Q: What does r2SCAN+rVV10 give for the reaction GaCl3(g) + H* → GaCl2* + HCl(g) (exchange with a surface group; the two bonds swap partners) at a surface Si atom on H/Si(111) (1.15 nm² cell)?
A: The Ga-Si distance at the transition state (a bond that the reaction forms) is 2.57 Å, the Cl-H distance at the transition state (a bond that the reaction forms) is 1.63 Å, the Si-H distance at the transition state (a bond that the reaction breaks) is 1.87 Å, the Ga-Cl distance at the transition state (a bond that the reaction breaks) is 2.39 Å and the lower bound on the transition state's imaginary frequency is 840 cm-1.